DFT results

With r2SCAN, we obtain for SrZnOTe (space group Pnma) a n(Te 5p) per atom summed over filled states of 5.3 and an occupied Te 5p band centre relative to the VBM of -1.59 eV.